Task: estimate the GFN1-xTB (tight binding) result for SnC<sub>5</sub>Si<sub>2</sub> (I-4).
Answer: calculated E<sub>g</sub> (direct) 1.562 eV

Q: What does GGA-PBEsol give for AlNaS<sub>2</sub> (R3m)?
A: The conduction-band effective mass is 0.45 m_e.

Q: What does PBEsol+SOC give for In<sub>4</sub>Co<sub>2</sub>Fe (I4/mmm) (remark: doubtful)?
A: The magnetic moment per atom is 0.02 μB per atom.

Task: estimate the r²SCAN result for RhNb (P2/m) (remark: without LO-TO splitting).
Answer: highest-frequency Γ mode without LO–TO splitting 206 cm^-1

Q: What does AM05 give for La2Pt2Al (Immm)?
A: The DOS within ~0.2 eV of E<sub>F</sub> is 0.751 states/eV per atom.

Task: estimate the r²SCAN result for PtIrPr (Imma) (-3% uniaxial strain along [100]).
Answer: DOS within ~0.2 eV of E<sub>F</sub> 0.862 states/eV per atom, spin polarization around the Fermi energy 33.14 %, largest local magnetic moment (spin contribution) 1.986 μB, strain energy per atom 11.33 meV atom⁻¹ and uniaxial stress (+ tensile, − compressive) -6.631 GPa

Q: What does GGA-PBEsol give for TeSe<sub>3</sub>O<sub>12</sub> (P2) (+4.5% shear strain between [001] and [010]) (remark: doubtful)?
A: The low-frequency dielectric constant is 14.3.

Task: estimate the optB88-vdW result for Hf2TiSe4S2 (P-1) (remark: doubtful: the gap is so narrow that the bands may be inverted).
Answer: directional harmonic mean hole mass ⟨1/m<sub>h</sub>*⟩⁻¹ 0.304 m_e

Task: estimate the PBEsol+SOC result for AlAu<sub>2</sub>Hf (Fm-3m).
Answer: DOS within ~0.2 eV of E<sub>F</sub> 0.308 states/eV per atom and mean Fermi speed 7.875 10⁵ m/s

Task: estimate the r²SCAN result for Hg<sub>2</sub>BeMgS<sub>4</sub> (I-42m) (remark: without LO-TO splitting).
Answer: highest-frequency Γ mode without LO–TO splitting 478 cm^-1

Task: estimate the DFT-LDA result for AgYOS (R-3m) (on the lattice of YAgOSe).
Answer: calculated E<sub>g</sub> (direct) 0.655 eV

Task: estimate the GGA-PBEsol result for PbHf<sub>3</sub>C (Cmcm).
Answer: bulk modulus B 131 GPa